Calculated properties

At the PET-MAD-S 1.6 (machine-learned potential) level, GeSSe in #9 shows a minimum optical phonon frequency ω_min at the Γ point (imaginary modes negative) of 71.12 cm⁻¹, an orientation-averaged phonon thermal conductivity at 300 K of 5.600 W/m·K and a mean κ_lat of the monoisotopic crystal at T = 300 K of 5.798 W/m·K. According to r2SCAN, L12 Ni3Mn in #221 (+2% uniaxial strain along [110], other dimensions held) has a minimum optical phonon frequency ω_min at the Γ point (imaginary modes negative) of 202.7 cm⁻¹.